Simulation summary

According to r²SCAN+rVV10, tetragonal CuAl2(110)/hexagonal Ti2InN(0001) has an interfacial work of separation of 3.67 J/m2, a minimum interfacial distance of 2.61 angstrom and a Φ(CuAl2) − Φ(Ti2InN) of -0.44 eV.

At the r²SCAN+rVV10 level, Fm-3m LuS(100) on Fm-3m CaS(100) (remark: this method failed a lab check: work of separation) shows an interfacial work of separation of 0.49 J/m2.

At the r²SCAN+rVV10 level, antiperovskite K3AuO(110)/cubic CaSe(100) shows an interfacial work of separation of 0.53 J/m2, a minimum interfacial distance of 2.16 angstrom and a dipole potential step across the interface of -3.10 eV.

At the r²SCAN+rVV10 level, Pm-3m TmMg(110) on F-43m GaSb(110) shows a minimum interfacial distance of 2.74 angstrom and a dipole potential step across the interface of -0.47 eV.

According to r²SCAN+rVV10 with HSE06 band edges, the cubic BP(110)/cubic GaN(110) heterointerface has a valence band lineup (BP measured from GaN) of 2.02 eV and a conduction band lineup (BP measured from GaN) of 0.96 eV.

According to r²SCAN+rVV10, cubic SiC2N4(100) (distorted by relaxation)/phosphorene (remark: an idealized interface; this method failed its lab check) has a reciprocal of the relaxed-ion interface capacitance per unit area of -3.4 m²/F and an extra SiO₂-equivalent thickness with electronic and lattice screening of -1.2 angstrom.

According to r²SCAN+rVV10, cubic LiZn(111)/bcc Cr(111) has an interfacial work of separation of 3.23 J/m2, a minimum interfacial distance of 2.59 angstrom and a Φ(LiZn) − Φ(Cr) of -0.84 eV.

According to r²SCAN+rVV10, Nb(110) in contact with MoB(112) has an interface distance d_int of 1.83 angstrom.

According to r²SCAN with HSE06 band edges, the β-Ga2O3(001)–VH2 interface (remark: this method failed its lab check) has a Schottky barrier Φ_n of 0.22 eV and a Schottky barrier Φ_p of 3.97 eV.

According to r²SCAN with HSE06 band edges, Sc5Si3 on Si(110), with segregated Sb (remark: this method failed its lab check) has a Schottky barrier Φ_n of 0.22 eV and a Schottky barrier Φ_p of 0.89 eV.

According to a dielectric-dependent hybrid+SOC, β-Ga2O3/β-Al1.25In0.25Ga0.5O3 on β-Al0.25Ga1.75O3(010) (remark: this method failed a lab check: barrier for holes) has a valence band lineup (β-Ga2O3 measured from β-Al1.25In0.25Ga0.5O3) of 0.112 eV.

At the r2SCAN meta-GGA level, a largely disordered PdY/HfSiO4 gate stack, with 7 interfacial O atoms per nm² (remark: a learned potential made the glass; this method failed its lab check) shows an effective metal work function of 3.818 eV.

According to r²SCAN+rVV10, Pnnm Pd2B(110) on P63/mmc SrIn2P2(0001) has a minimum interfacial distance of 2.57 angstrom and a dipole potential step across the interface of 0.16 eV.

At the r²SCAN+rVV10 with HSE06 band edges level, the fergusonite PrNbO4(22-1)/rhombohedral RbLuS2(0001) heterointerface (remark: 4f levels left out) shows a valence band lineup (PrNbO4 measured from RbLuS2) of -4.46 eV and a conduction band lineup (PrNbO4 measured from RbLuS2) of -2.45 eV.

At the r²SCAN+rVV10 with HSE06 band edges level, the orthorhombic MgTi2O5(001)/cubic PbS(111) heterointerface shows a valence band lineup (MgTi2O5 measured from PbS) of -2.61 eV.

At the r²SCAN+rVV10 with HSE06 band edges level, the orthorhombic K2PtS2(011)/hexagonal WS2(0001) heterointerface shows a valence band lineup (K2PtS2 measured from WS2) of 0.55 eV and a conduction band lineup (K2PtS2 measured from WS2) of 1.45 eV.